TiN (titanium nitride) (Fm-3m), I at a vacancy trap on the Ti sublattice, I coordinated by 6 N and 4 Ti / r2SCAN+rVV10 on rescaled r2SCAN geometries (remark: not checked against measurements; the small cell strains the interstitial, raising its energy) / ZPE-uncorrected E_bind(I_i–vacancy) with attraction taken as positive 5.04 eV / I–vacancy binding energy (relative to interstitial I, positive for attraction, with r2SCAN ZPE correction) 5.05 eV